Computed values

K2YRuO6 [Fm-3m] | DFT (LDA) | energy of formation -2.13 eV/atom